Simulation summary

Zn3Zr2 [P4/mbm]; DFT-LDA (remark: doubtful: it includes the strain energy of another functional's geometry); ΔHf: -0.29 eV/atom
TaHf2Mg3N6 [C2/m]; HSE06 hybrid DFT (remark: doubtful: it includes the strain energy of another functional's geometry); ΔHf: -1.38 eV/atom
InPO4 [I-4]; DFT (PBEsol); ΔHf: -2.02 eV/atom
Be2CdSe2S [Cc]; MS0 (remark: doubtful: it includes the strain energy of another functional's geometry); ΔHf: -0.84 eV/atom
Bi4Ti [C2/c]; HSE06 hybrid DFT (remark: doubtful: it includes the strain energy of another functional's geometry); ΔHf: -0.04 eV/atom
Hf6Fe5Co [Immm]; r2SCAN meta-GGA; ΔHf: -0.17 eV/atom
Ga6NSb3As2 [Pm]; PET-OMAD-S (machine-learned potential); ΔHf: -0.06 eV/atom
RhCo3Pt2 [P-3m1]; DFT (PBEsol); ΔHf: 0.02 eV/atom
Ir3MoTi2Si3 [Amm2]; PET-OMat-S (machine-learned potential); ΔHf: -0.81 eV/atom
HfCo4Ge6 [I-42m]; PET-OMat-S (machine-learned potential); ΔHf: -0.28 eV/atom
Sn2Pd4Ca [I4/mcm]; DFT-LDA (remark: doubtful: it includes the strain energy of another functional's geometry); ΔHf: -0.66 eV/atom
Bi2AuCa [P4/nmm]; PET-MAD-S 1.6 (machine-learned potential); ΔHf: -0.52 eV/atom
Ti6C2N [P42/mnm]; r2SCAN meta-GGA; ΔHf: -1.02 eV/atom
BeNaSb [P6_3/mmc]; DFT (PBEsol); ΔHf: -0.16 eV/atom
ZrInSeS [R3m]; optB86b-vdW (remark: doubtful: it includes the strain energy of another functional's geometry); ΔHf: -1.15 eV/atom
Ba4TeSe3 [Im-3m]; r2SCAN meta-GGA; ΔHf: -2.11 eV/atom
Cs3KTe2Cl8I4 [P-4m2]; SevenNet-l3i5 (machine-learned potential); ΔHf: -1.19 eV/atom
Pd3Ni2Co5Fe2 [C2/m]; HSE06 hybrid DFT (remark: doubtful: it includes the strain energy of another functional's geometry); ΔHf: -0.18 eV/atom
LaCaSe2 [I4_1/amd]; r2SCAN meta-GGA; ΔHf: -2.24 eV/atom
PbFrCO3F [P-6m2]; HSE06 hybrid DFT; ΔHf: -1.79 eV/atom
Zn2Ag8Sc [C2/m]; optPBE-vdW (remark: doubtful: it includes the strain energy of another functional's geometry); ΔHf: -0.08 eV/atom
Pb4SSe2Te [P4/mmm]; optPBE-vdW (remark: doubtful: it includes the strain energy of another functional's geometry); ΔHf: -0.55 eV/atom
Zn6HgMgS4Se4 [Fmm2]; DFT (PBEsol); ΔHf: -0.74 eV/atom
CuAg [R-3m]; HSE06 hybrid DFT (remark: doubtful: it includes the strain energy of another functional's geometry); ΔHf: 0.10 eV/atom